Relaxed structures from a DFT study of these cases:
- an O vacancy with added H near the interface of amorphous ZrO2 on amorphous SiO2
- an O vacancy near the interface of amorphous ZrO2 on amorphous SiO2

They can include metastable forms and reference structures, such as a clean host or a free molecule. Learned potentials proposed many of the starting structures, and made any amorphous part.

A periodic cell (HO149Si35Zr40, net moment 1 μB), relaxed in r2SCAN:
225
Lattice="11 0 0 0 11 0 0 0 24.5741" pbc="T T T"
O 7.037 3.698 0.079
Zr 8.06 7.362 0.101
Si 7.999 2.381 0.199
Zr 3.283 10.778 0.248
O 1.243 3.285 0.545
O 0.76 8.707 0.467
O 7.045 1.258 0.942
Zr 4.335 7.595 0.917
O 9.318 2.804 1.075
Zr 10.624 4.656 1.157
O 6.256 7.998 1.23
O 1.58 0.319 1.267
Zr 10.789 10.349 1.261
O 8.73 5.833 1.429
O 9.039 8.738 1.385
Zr 7.26 10.09 1.49
O 3.97 0.883 1.888
O 3.358 9.253 1.939
O 9.069 0.15 2.03
Zr 2.268 2.176 2.102
O 0.622 5.964 2.276
O 4.218 3.359 2.501
O 3.451 6.688 2.506
Zr 5.691 1.954 2.733
O 0.247 1.677 2.997
O 7.399 3.039 2.985
O 0.235 9.191 2.974
O 5.822 10.793 2.955
Zr 9.275 1.941 3.14
O 9.828 4.165 3.242
Zr 7.903 5.021 3.158
Zr 1.685 7.688 3.261
O 7.528 9.138 3.308
O 1.761 3.672 3.435
Zr 9.376 8.361 3.438
O 5.955 5.482 3.646
Zr 3.701 10.475 3.561
Zr 3.94 5.032 3.71
O 2.582 1.076 3.983
Zr 0.416 5.095 4.337
O 8.349 6.683 4.331
O 8.174 0.635 4.397
O 10.937 7.207 4.471
O 2.736 8.822 4.589
O 5.4 1.708 4.691
O 2.25 6.049 4.702
Zr 6.702 10.135 4.886
Zr 1.109 2.087 5.013
O 9.952 2.349 5.253
O 4.696 10.216 5.291
O 3.875 3.88 5.411
O 9.21 9.164 5.361
O 7.617 4.42 5.502
O 6.189 8.215 5.525
O 0.272 0.212 5.644
Zr 6.569 6.236 5.668
O 4.53 6.31 5.668
O 1.263 3.897 5.927
Zr 9.198 0.412 6.136
O 10.171 5.354 6.072
Zr 4.177 8.387 6.228
Zr 9.842 7.372 6.261
Zr 4.448 2.177 6.399
Zr 9.073 3.688 6.623
O 2.403 1.588 6.72
Zr 2.735 5.189 6.656
O 7.294 10.698 6.774
O 8.068 6.785 7.141
Zr 0.915 10.199 7.194
O 8.397 1.881 7.289
O 0.448 8.143 7.259
O 2.811 9.666 7.473
O 3.205 7.02 7.587
O 4.875 0.553 7.652
O 5.902 2.881 7.697
O 9.89 10.38 7.831
O 5.119 8.747 8.023
O 3.402 3.7 8.057
O 1.189 5.582 8.137
O 0.04 3.046 8.222
Zr 6.776 0.995 8.321
O 5.786 5.759 8.26
Zr 1.857 2.269 8.612
O 8.85 4.301 8.58
O 0.998 0.406 8.809
Zr 1.707 7.464 8.867
Zr 7.748 6.018 9.022
Zr 3.996 10.371 9.089
Zr 5.088 3.997 9.368
Zr 10.841 4.665 9.417
Zr 4.911 7.375 9.471
O 3.374 1.329 9.675
O 9.664 6.473 9.725
O 6.075 10.457 9.736
O 8.429 1.088 9.781
O 3.203 8.516 9.822
O 0.457 8.957 9.838
Zr 10.137 10.817 9.819
O 6.964 7.588 9.997
O 3.772 5.8 10.076
O 5.978 2.208 10.2
O 6.892 4.616 10.338
O 1.39 3.596 10.488
O 1.104 6.333 10.627
Zr 7.973 2.893 10.73
O 9.078 9.276 10.844
O 9.813 3.768 11.092
Zr 10.495 7.756 11.054
Zr 7.04 9.397 11.124
O 10.867 0.966 11.213
O 4.011 3.67 11.206
O 3.88 10.587 11.445
O 5.131 8.325 11.48
Zr 4.196 1.686 11.582
Zr 2.604 5.104 11.617
Zr 0.24 2.655 12.089
H 8.953 6.602 12.395
Si 4.169 9.297 12.366
O 7.342 10.873 12.381
O 2.36 1.902 12.539
O 7.892 2.413 12.619
O 0.257 7.689 12.851
O 5.455 1.583 13.097
Si 7.014 1.191 13.246
O 1.003 4.374 13.228
O 3.488 5.925 13.217
O 7.283 8.189 13.209
O 2.894 8.69 13.164
O 5.188 9.735 13.593
Si 8.38 7.081 13.684
Si 1.833 1.427 14.024
O 0.296 1.882 13.959
O 1.971 10.853 14.185
Si 6.141 8.683 14.343
O 7.697 5.842 14.434
Si 0.056 7.553 14.434
O 9.635 4.151 14.48
Si 2.315 9.345 14.544
Si 4.324 6.04 14.583
O 5.362 7.311 14.625
O 9.454 7.801 14.644
Si 0.237 4.543 14.679
O 7.429 0.934 14.788
O 5.075 4.611 14.807
O 0.411 6.113 15.019
O 2.769 2.166 15.095
O 0.986 8.651 15.132
Si 8.398 4.71 15.386
O 7.024 9.402 15.495
O 3.415 9.285 15.723
O 0.676 3.818 16.049
O 7.21 3.759 15.961
O 3.473 6.279 15.961
Si 7.658 10.863 15.952
Si 5.591 3.884 16.169
O 9.214 10.907 16.427
O 4.935 2.427 16.457
Si 3.384 1.98 16.575
O 9.127 5.395 16.645
O 3.091 0.487 17.08
O 0.319 1.39 17.092
Si 3.38 9.919 17.21
O 6.863 0.286 17.286
Si 0.898 2.905 17.355
O 5.063 4.794 17.423
Si 4.201 6.182 17.415
O 2.504 2.895 17.586
Si 9.994 0.633 17.66
O 5.315 7.33 17.663
O 4.8 9.825 17.885
O 2.389 9.057 18.143
Si 8.936 5.697 18.211
O 9.149 1.797 18.447
O 7.613 6.528 18.428
Si 6.184 10.365 18.407
O 3.092 6.462 18.561
O 0.172 3.437 18.708
O 10.198 6.555 18.708
Si 6.446 7.514 18.808
O 7.032 9.025 18.752
O 10.31 10.523 18.794
O 8.729 4.325 19.023
Si 2.603 7.873 19.239
Si 9.696 3.075 19.297
O 5.956 0.24 19.723
O 1.206 7.628 19.94
Si 10.673 7.227 20.091
O 5.91 7.123 20.286
Si 9.859 10.183 20.318
O 3.65 8.377 20.384
O 9.851 8.576 20.463
O 8.387 10.74 20.676
Si 6.988 0.506 20.92
O 9.675 2.826 20.908
O 7.194 2.092 21.007
O 10.492 6.139 21.282
Si 4.719 7.56 21.297
O 10.909 10.912 21.317
Si 8.349 2.842 21.851
O 3.935 6.282 21.899
O 7.812 4.319 22.211
O 6.278 10.996 22.269
O 5.391 8.508 22.447
Si 0.427 0.344 22.78
O 1.001 1.876 22.776
Si 10.701 6.568 22.837
O 1.069 7.497 22.759
O 2.597 4.111 22.947
O 5.2 4.22 22.865
Si 3.873 5.139 23.066
O 1.711 10.283 23.104
Si 6.11 9.734 23.234
O 8.523 2.039 23.26
O 9.461 7.456 23.316
Si 6.686 4.626 23.35
Si 1.985 2.803 23.698
O 6.762 6.168 23.739
Si 1.599 8.681 23.69
O 10.823 5.334 23.875
O 10.407 0.046 23.968
O 7.503 9.355 23.966
O 3.179 8.63 24.052
O 3.126 1.794 24.264
O 3.914 5.914 24.479
O 5.258 10.222 24.545

A periodic cell (HO149Si35Zr40, net moment 1 μB), relaxed in r2SCAN:
225
Lattice="11 0 0 0 11 0 0 0 24.5741" pbc="T T T"
O 7.048 3.73 0.077
Zr 8.055 7.376 0.108
Si 7.994 2.402 0.199
Zr 3.303 10.796 0.223
O 1.241 3.29 0.547
O 0.777 8.746 0.532
O 7.02 1.289 0.927
Zr 4.332 7.603 0.905
O 9.308 2.823 1.087
O 1.615 0.326 1.247
Zr 10.625 4.648 1.17
O 6.25 8.005 1.213
Zr 10.791 10.423 1.34
O 9.04 8.767 1.372
O 8.726 5.901 1.517
Zr 7.245 10.109 1.473
O 3.975 0.901 1.885
O 3.374 9.268 1.931
O 9.007 0.17 2.016
Zr 2.237 2.151 2.107
O 0.657 5.91 2.297
O 4.159 3.387 2.533
O 3.452 6.703 2.498
Zr 5.664 1.977 2.736
O 0.184 1.5 2.952
O 7.379 3.053 3.005
O 0.201 9.183 2.993
O 5.833 10.805 2.957
Zr 9.25 1.927 3.15
O 9.816 4.164 3.246
Zr 7.881 5.033 3.223
Zr 1.669 7.705 3.238
O 7.504 9.102 3.283
Zr 9.334 8.296 3.387
O 1.588 3.545 3.455
Zr 3.727 10.473 3.547
Zr 3.95 5.074 3.73
O 5.947 5.491 3.715
O 2.553 1.039 3.969
O 8.166 0.619 4.4
Zr 0.372 5.047 4.379
O 8.349 6.673 4.378
O 10.922 7.167 4.426
O 2.732 8.793 4.551
O 5.344 1.717 4.672
O 2.187 6.027 4.653
Zr 6.709 10.074 4.888
Zr 1.128 2.01 5.062
O 9.996 2.352 5.234
O 9.202 9.14 5.301
O 4.706 10.181 5.274
O 3.84 3.885 5.401
O 7.64 4.421 5.539
O 6.162 8.152 5.538
O 0.285 0.167 5.723
O 4.449 6.296 5.67
Zr 6.515 6.184 5.803
O 1.233 3.906 5.895
Zr 9.203 0.377 6.128
O 10.168 5.358 6.074
Zr 9.806 7.368 6.243
Zr 4.134 8.379 6.238
Zr 4.446 2.193 6.412
O 2.413 1.635 6.703
Zr 9.106 3.656 6.677
Zr 2.735 5.181 6.694
O 7.285 10.67 6.756
O 8.392 1.856 7.247
O 8.071 6.812 7.151
O 0.433 8.057 7.209
Zr 0.843 10.105 7.3
O 2.789 9.692 7.448
O 4.87 0.552 7.629
O 3.193 7.009 7.62
O 5.914 2.878 7.685
O 9.801 10.334 7.827
O 3.409 3.701 8.037
O 5.101 8.75 8.002
O 1.188 5.551 8.119
O 5.828 5.757 8.138
O 0.019 3.078 8.151
Zr 6.771 0.981 8.31
Zr 1.825 2.267 8.634
O 8.816 4.258 8.613
O 0.912 0.476 8.782
Zr 1.655 7.445 8.937
Zr 7.773 6.039 9.032
Zr 3.996 10.353 9.071
Zr 5.099 3.988 9.37
Zr 10.843 4.659 9.423
Zr 4.887 7.35 9.439
O 9.71 6.487 9.608
O 3.354 1.293 9.65
O 0.45 9.05 9.661
O 6.062 10.462 9.719
O 8.415 1.132 9.75
O 3.19 8.499 9.814
Zr 10.09 10.781 9.838
O 6.929 7.577 9.961
O 3.836 5.743 10.067
O 5.97 2.206 10.181
O 6.864 4.642 10.323
O 1.379 3.511 10.449
O 1.136 6.207 10.646
Zr 7.972 2.912 10.703
O 8.997 9.25 10.751
Zr 10.523 7.777 11.018
O 9.824 3.749 11.091
Zr 7.02 9.383 11.121
O 4.001 3.619 11.181
O 10.819 0.899 11.265
O 3.882 10.553 11.432
O 5.114 8.276 11.452
Zr 4.203 1.646 11.564
Zr 2.607 5.052 11.624
Zr 0.231 2.6 12.081
O 7.397 10.88 12.341
H 9.066 6.537 12.376
Si 4.186 9.264 12.351
O 2.365 1.861 12.526
O 7.886 2.431 12.595
O 0.344 7.819 12.806
O 5.469 1.547 13.07
Si 7.039 1.184 13.213
O 1.035 4.328 13.195
O 3.5 5.911 13.196
O 7.329 8.154 13.159
O 2.944 8.673 13.199
O 5.258 9.709 13.532
Si 8.454 7.068 13.632
Si 1.85 1.409 14.022
O 0.313 1.865 13.966
O 1.992 10.838 14.203
Si 6.196 8.651 14.299
O 7.75 5.855 14.414
Si 0.114 7.583 14.371
O 9.659 4.134 14.467
Si 0.261 4.536 14.639
Si 4.344 6.037 14.555
O 5.394 7.296 14.588
O 9.51 7.82 14.588
Si 2.36 9.337 14.569
O 7.463 0.921 14.753
O 5.093 4.608 14.787
O 0.436 6.115 14.912
O 2.788 2.161 15.084
O 1.046 8.62 15.162
Si 8.428 4.716 15.369
O 7.069 9.377 15.453
O 3.471 9.305 15.742
O 7.231 3.775 15.947
O 3.495 6.293 15.932
Si 7.665 10.85 15.922
O 0.703 3.844 16.027
Si 5.612 3.897 16.155
O 4.947 2.446 16.456
O 9.204 10.903 16.451
Si 3.397 1.992 16.568
O 9.158 5.398 16.634
O 3.112 0.502 17.089
O 0.311 1.41 17.076
O 6.809 0.271 17.219
Si 3.387 9.932 17.231
Si 0.901 2.924 17.333
O 5.086 4.817 17.403
Si 4.223 6.205 17.386
O 2.506 2.906 17.573
O 5.339 7.353 17.628
Si 9.998 0.646 17.663
O 4.77 9.825 17.979
O 2.366 9.068 18.136
Si 8.948 5.706 18.197
O 9.145 1.805 18.449
O 7.632 6.551 18.405
Si 6.186 10.38 18.393
O 3.115 6.484 18.534
O 0.168 3.456 18.684
O 10.21 6.551 18.717
O 7.05 9.049 18.729
Si 6.462 7.537 18.781
O 10.341 10.555 18.811
O 8.723 4.337 19.012
Si 2.607 7.881 19.226
Si 9.697 3.091 19.286
O 6.001 0.289 19.691
O 1.226 7.607 19.948
Si 10.687 7.227 20.095
O 5.917 7.148 20.26
Si 9.877 10.194 20.326
O 3.65 8.387 20.374
O 9.875 8.585 20.456
O 8.402 10.745 20.68
Si 7.009 0.522 20.91
O 9.687 2.851 20.901
O 7.212 2.107 21.019
O 10.5 6.152 21.299
Si 4.725 7.569 21.276
O 10.903 10.915 21.354
Si 8.367 2.864 21.851
O 3.947 6.285 21.879
O 7.821 4.34 22.206
O 6.279 10.995 22.243
O 5.389 8.511 22.438
Si 0.417 0.354 22.815
O 0.99 1.888 22.79
O 1.053 7.512 22.811
O 2.593 4.125 22.944
O 5.205 4.23 22.86
Si 10.683 6.59 22.852
Si 3.877 5.15 23.052
O 1.705 10.296 23.131
Si 6.117 9.738 23.214
O 8.54 2.066 23.265
Si 6.69 4.643 23.341
O 9.442 7.484 23.311
Si 1.988 2.814 23.696
O 6.766 6.183 23.734
Si 1.585 8.701 23.736
O 10.772 5.358 23.907
O 10.415 0.066 24.021
O 7.505 9.362 23.956
O 3.177 8.645 24.053
O 3.138 1.806 24.243
O 3.912 5.926 24.464
O 5.271 10.237 24.53

A periodic cell (HO149Si35Zr40, charge -1), relaxed in r2SCAN:
225
Lattice="11 0 0 0 11 0 0 0 24.5741" pbc="T T T"
O 7.034 3.678 0.052
Zr 8.074 7.347 0.111
Si 7.998 2.364 0.187
Zr 3.302 10.77 0.246
O 1.265 3.272 0.53
O 0.775 8.706 0.464
O 7.051 1.24 0.929
Zr 4.337 7.582 0.917
O 9.319 2.776 1.057
Zr 10.616 4.633 1.144
O 6.261 7.989 1.212
O 1.592 0.322 1.252
Zr 10.806 10.345 1.266
O 8.728 5.789 1.389
O 9.038 8.723 1.381
Zr 7.264 10.076 1.486
O 3.976 0.889 1.876
O 3.425 9.27 1.897
O 9.079 0.132 2.036
Zr 2.286 2.182 2.098
O 0.595 5.967 2.218
O 4.233 3.356 2.498
O 3.442 6.671 2.49
Zr 5.697 1.946 2.732
O 0.251 1.698 2.976
O 7.4 3.041 2.956
O 0.245 9.224 2.984
O 5.819 10.794 2.95
Zr 9.271 1.942 3.133
O 9.825 4.15 3.236
Zr 7.925 5.023 3.155
Zr 1.651 7.623 3.271
O 7.517 9.136 3.301
O 1.791 3.691 3.425
Zr 9.395 8.419 3.467
O 5.964 5.49 3.613
Zr 3.687 10.46 3.558
Zr 3.963 5.035 3.714
O 2.583 1.079 3.971
Zr 0.451 5.11 4.297
O 8.354 6.697 4.332
O 8.158 0.644 4.384
O 10.921 7.21 4.452
O 2.757 8.823 4.572
O 5.417 1.72 4.696
O 2.296 6.062 4.734
Zr 6.695 10.145 4.877
Zr 1.093 2.095 4.989
O 9.932 2.33 5.243
O 4.69 10.23 5.291
O 3.866 3.876 5.409
O 9.177 9.197 5.389
O 7.612 4.413 5.476
O 6.187 8.234 5.516
O 0.264 0.212 5.624
Zr 6.595 6.255 5.635
O 4.569 6.309 5.664
O 1.261 3.853 5.948
Zr 9.188 0.409 6.127
O 10.165 5.329 6.061
Zr 9.844 7.35 6.23
Zr 4.175 8.379 6.202
Zr 4.447 2.181 6.39
Zr 9.067 3.69 6.597
Zr 2.697 5.192 6.632
O 2.403 1.56 6.711
O 7.276 10.71 6.774
O 8.059 6.768 7.139
O 0.445 8.16 7.236
Zr 0.915 10.214 7.177
O 8.398 1.881 7.294
O 2.801 9.65 7.472
O 3.209 7.015 7.582
O 4.865 0.561 7.655
O 5.904 2.884 7.696
O 9.894 10.399 7.83
O 5.111 8.752 8.015
O 3.404 3.69 8.063
O 1.168 5.593 8.137
Zr 6.775 0.998 8.311
O 0.036 3.034 8.254
O 5.774 5.755 8.289
Zr 1.863 2.273 8.575
O 8.855 4.308 8.565
O 1.007 0.401 8.811
Zr 1.703 7.482 8.837
Zr 7.741 6.011 9.015
Zr 3.982 10.373 9.075
Zr 5.079 3.999 9.36
Zr 10.834 4.671 9.414
Zr 4.906 7.381 9.455
O 3.361 1.331 9.678
O 6.067 10.457 9.731
O 8.422 1.078 9.786
O 9.637 6.46 9.773
O 3.197 8.518 9.824
O 0.451 8.962 9.83
Zr 10.146 10.818 9.81
O 6.958 7.594 9.985
O 3.769 5.803 10.078
O 5.968 2.205 10.206
O 6.899 4.605 10.339
O 1.391 3.614 10.499
O 1.104 6.35 10.62
Zr 7.971 2.885 10.725
O 9.08 9.277 10.842
Zr 10.501 7.757 11.05
O 9.809 3.759 11.094
Zr 7.041 9.398 11.099
O 10.863 0.96 11.224
O 4.009 3.674 11.211
O 3.879 10.59 11.447
O 5.133 8.326 11.482
Zr 4.2 1.69 11.566
Zr 2.601 5.114 11.597
Zr 0.247 2.657 12.072
H 8.959 6.589 12.409
Si 4.169 9.3 12.36
O 7.327 10.859 12.387
O 2.362 1.895 12.536
O 7.879 2.407 12.617
O 0.255 7.695 12.855
O 5.443 1.576 13.104
Si 7.002 1.184 13.24
O 0.995 4.378 13.226
O 3.482 5.928 13.216
O 7.282 8.182 13.208
O 2.889 8.695 13.16
O 5.178 9.731 13.6
Si 8.38 7.08 13.688
Si 1.829 1.427 14.016
O 0.297 1.894 13.957
O 1.95 10.852 14.195
Si 6.139 8.679 14.335
Si 0.053 7.551 14.435
O 9.627 4.142 14.481
O 7.696 5.847 14.45
Si 2.31 9.345 14.54
Si 4.319 6.04 14.576
O 5.361 7.307 14.629
Si 0.23 4.538 14.671
O 9.452 7.807 14.65
O 7.427 0.932 14.785
O 5.072 4.61 14.806
O 0.395 6.109 15.02
O 2.768 2.158 15.093
O 0.991 8.64 15.139
Si 8.396 4.706 15.389
O 7.022 9.396 15.491
O 3.413 9.289 15.718
Si 7.656 10.858 15.943
O 0.676 3.82 16.044
O 7.206 3.758 15.965
O 3.467 6.276 15.956
Si 5.587 3.883 16.165
O 9.213 10.901 16.422
O 4.933 2.425 16.456
Si 3.382 1.977 16.57
O 9.134 5.379 16.649
O 3.093 0.486 17.086
O 0.32 1.389 17.082
Si 3.381 9.917 17.205
O 6.863 0.28 17.279
Si 0.897 2.905 17.346
O 5.057 4.79 17.421
Si 4.196 6.179 17.408
O 2.503 2.893 17.582
Si 9.996 0.63 17.651
O 5.311 7.326 17.654
O 4.799 9.821 17.884
O 2.389 9.055 18.137
Si 8.938 5.692 18.211
O 9.151 1.796 18.435
O 7.609 6.519 18.412
Si 6.186 10.359 18.4
O 3.088 6.458 18.555
O 0.172 3.435 18.7
O 10.195 6.558 18.705
O 7.032 9.017 18.742
Si 6.444 7.507 18.798
O 10.324 10.524 18.785
O 8.731 4.323 19.028
Si 2.604 7.872 19.234
Si 9.698 3.071 19.293
O 5.961 0.237 19.713
O 1.206 7.632 19.931
Si 10.674 7.227 20.09
O 5.909 7.112 20.273
Si 9.871 10.184 20.31
O 3.656 8.373 20.372
O 9.851 8.577 20.452
O 8.397 10.746 20.649
Si 6.998 0.506 20.907
O 9.684 2.814 20.9
O 7.203 2.093 20.986
O 10.496 6.136 21.272
Si 4.723 7.556 21.291
O 10.919 10.908 21.308
Si 8.355 2.835 21.843
O 3.935 6.279 21.885
O 7.825 4.314 22.197
O 6.299 10.99 22.253
O 5.404 8.511 22.422
Si 0.439 0.333 22.779
O 1.013 1.864 22.763
O 5.213 4.22 22.832
Si 10.709 6.549 22.836
O 1.072 7.489 22.754
O 2.61 4.096 22.923
Si 3.881 5.13 23.052
O 1.721 10.268 23.089
O 8.521 2.022 23.243
Si 6.129 9.728 23.222
Si 6.694 4.623 23.336
O 9.469 7.436 23.314
Si 2.003 2.789 23.686
O 6.769 6.163 23.722
Si 1.61 8.67 23.686
O 10.838 5.3 23.844
O 7.519 9.341 23.95
O 10.415 0.037 23.959
O 3.192 8.611 24.034
O 3.152 1.782 24.231
O 3.922 5.897 24.464
O 5.275 10.228 24.519

A periodic cell (HO149Si35Zr40, net moment 1 μB), relaxed in r2SCAN:
225
Lattice="11 0 0 0 11 0 0 0 24.5741" pbc="T T T"
O 7.062 3.665 0.143
Zr 8.094 7.353 0.135
Si 8.04 2.345 0.223
Zr 3.282 10.741 0.251
O 0.771 8.639 0.473
O 1.257 3.272 0.559
O 7.075 1.207 0.932
Zr 4.369 7.59 0.931
O 9.362 2.781 1.091
Zr 10.659 4.655 1.17
O 1.578 0.258 1.304
O 8.773 5.741 1.343
O 6.295 7.989 1.307
Zr 10.792 10.259 1.286
O 9.062 8.672 1.481
Zr 7.313 10.055 1.552
O 3.973 0.839 1.885
O 3.365 9.217 1.948
O 9.113 0.143 2.046
Zr 2.261 2.136 2.11
O 0.612 5.957 2.366
O 4.197 3.304 2.458
O 3.453 6.672 2.498
Zr 5.702 1.916 2.686
O 5.853 10.776 2.945
O 0.298 1.659 3.048
O 7.433 2.949 2.963
Zr 7.851 4.944 3.023
O 0.26 9.116 3.022
Zr 9.337 1.921 3.172
O 9.835 4.17 3.243
Zr 1.717 7.659 3.301
O 1.769 3.663 3.442
O 7.637 9.215 3.424
O 5.911 5.421 3.511
Zr 9.421 8.3 3.61
Zr 3.717 10.454 3.559
Zr 3.889 4.967 3.653
O 2.634 1.082 4.002
O 8.282 6.621 4.126
Zr 0.353 5.074 4.433
O 8.287 0.616 4.458
O 10.959 7.141 4.633
O 2.762 8.802 4.59
O 5.491 1.69 4.665
O 2.23 6.024 4.675
Zr 6.711 10.207 4.93
Zr 1.185 2.083 5.07
O 10.025 2.43 5.274
O 4.707 10.248 5.276
O 3.922 3.884 5.384
O 7.569 4.396 5.367
Zr 6.602 6.283 5.499
O 6.195 8.259 5.466
O 9.331 9.008 5.549
O 0.339 0.224 5.66
O 4.563 6.306 5.674
O 1.296 3.954 5.905
Zr 9.294 0.39 6.198
O 10.144 5.312 6.171
Zr 4.21 8.408 6.25
Zr 4.533 2.185 6.37
Zr 8.927 3.685 6.599
Zr 9.915 7.298 6.642
O 2.481 1.649 6.702
Zr 2.84 5.217 6.688
O 7.392 10.65 6.81
O 7.931 6.677 7.07
Zr 1.048 10.147 7.173
O 8.46 1.847 7.298
O 0.671 8.138 7.314
O 2.977 9.822 7.298
O 4.976 0.589 7.611
O 6.027 2.885 7.644
O 3.236 7.059 7.625
O 10.026 10.383 7.867
O 3.484 3.717 8.018
O 5.157 8.788 8.02
O 1.318 5.504 8.136
O 0.084 2.967 8.17
Zr 6.854 0.954 8.357
O 5.695 5.746 8.467
Zr 1.909 2.265 8.639
O 8.821 4.262 8.585
O 1.238 0.311 8.827
O 9.868 6.705 8.849
Zr 3.999 10.453 9.041
Zr 7.771 6.071 9.106
Zr 1.719 7.358 9.072
Zr 5.198 3.894 9.314
Zr 10.822 4.627 9.265
Zr 4.856 7.421 9.44
O 3.533 1.461 9.634
O 3.146 8.693 9.721
O 8.514 1.048 9.78
O 6.076 10.486 9.762
O 6.901 7.681 9.907
O 0.407 8.843 9.94
Zr 10.236 10.711 9.856
O 6.076 2.174 10.168
O 3.347 6.153 10.164
O 6.933 4.567 10.326
O 1.428 3.544 10.424
Zr 8.062 2.887 10.682
O 0.786 6.172 10.67
O 8.993 9.263 10.745
H 8.709 6.253 10.921
Zr 10.2 7.569 10.929
O 9.89 3.75 10.996
O 4.066 3.778 11.108
O 10.991 0.93 11.168
Zr 7.006 9.41 11.169
O 5.079 8.354 11.436
O 3.86 10.673 11.408
Zr 4.236 1.76 11.578
Zr 2.523 5.073 11.615
Zr 0.256 2.636 12.045
Si 4.112 9.346 12.29
O 7.374 10.886 12.427
O 2.414 1.985 12.527
O 8.023 2.411 12.578
O 10.579 7.605 12.84
O 5.537 1.685 13.043
O 2.831 8.693 13.044
Si 7.087 1.25 13.229
O 0.969 4.345 13.206
O 3.376 5.877 13.241
O 7.315 8.234 13.363
O 5.115 9.788 13.522
O 0.318 1.833 13.905
Si 1.867 1.447 13.99
O 2.073 10.878 14.121
O 7.924 5.783 14.341
Si 10.835 7.562 14.424
Si 6.038 8.761 14.355
Si 2.282 9.336 14.444
O 9.663 3.956 14.543
O 5.189 7.39 14.541
Si 4.242 6.055 14.576
Si 7.99 7.364 14.644
Si 0.215 4.52 14.66
O 7.436 1.086 14.802
O 5.082 4.673 14.803
O 0.276 6.113 14.925
O 0.913 8.649 14.889
O 2.749 2.212 15.084
O 9.411 7.952 15.103
Si 8.44 4.621 15.37
O 6.788 9.641 15.515
O 3.317 9.226 15.685
O 7.187 3.755 15.94
Si 7.565 0.019 15.984
O 0.744 3.881 16.047
O 3.421 6.258 15.979
Si 5.574 3.907 16.153
O 4.899 2.454 16.44
O 9.124 10.964 16.46
Si 3.353 1.986 16.561
O 9.139 5.311 16.655
O 3.04 0.471 16.997
O 0.254 1.445 17.072
Si 3.346 9.906 17.155
Si 0.877 2.941 17.348
O 6.812 0.433 17.351
O 5.064 4.809 17.423
Si 4.179 6.181 17.417
O 2.479 2.865 17.61
O 5.271 7.358 17.639
Si 9.944 0.683 17.669
O 4.78 9.878 17.815
O 2.401 9.047 18.143
Si 8.92 5.707 18.197
O 7.604 6.577 18.32
Si 6.142 10.418 18.399
O 9.112 1.846 18.47
O 3.088 6.448 18.584
O 0.137 3.486 18.695
O 10.178 6.569 18.701
Si 6.437 7.552 18.749
O 7.006 9.07 18.682
O 10.299 10.578 18.802
O 8.694 4.376 19.076
Si 2.606 7.869 19.247
Si 9.67 3.122 19.311
O 5.906 0.203 19.774
O 1.199 7.636 19.934
Si 10.665 7.235 20.082
O 5.938 7.153 20.242
Si 9.847 10.197 20.316
O 3.654 8.356 20.402
O 9.845 8.588 20.446
O 8.367 10.737 20.671
Si 6.968 0.491 20.944
O 9.661 2.849 20.92
O 7.181 2.08 21.039
O 10.485 6.146 21.277
Si 4.755 7.543 21.285
O 10.886 10.904 21.345
Si 8.342 2.836 21.871
O 4.003 6.243 21.892
O 7.808 4.308 22.267
O 6.298 10.978 22.314
O 5.434 8.476 22.449
O 1.083 7.482 22.741
Si 0.416 0.318 22.808
O 0.99 1.853 22.805
Si 10.715 6.555 22.834
O 5.213 4.187 22.941
O 2.616 4.087 22.959
Si 3.891 5.124 23.082
O 1.706 10.257 23.123
O 8.546 2.027 23.275
O 9.475 7.436 23.332
Si 6.132 9.703 23.262
Si 6.696 4.605 23.422
Si 1.99 2.783 23.709
Si 1.611 8.647 23.693
O 6.758 6.145 23.826
O 10.869 5.332 23.887
O 10.412 0 24.006
O 7.524 9.333 24.01
O 3.19 8.607 24.055
O 3.115 1.759 24.281
O 3.905 5.921 24.483
O 5.249 10.157 24.563
